compound, space group, theory, ε2^inter(3 eV), ε2^inter(5 eV)
orthorhombic Al₆PdIr₅, "Cmmm, orthorhombic", r²SCAN, 11, 7.0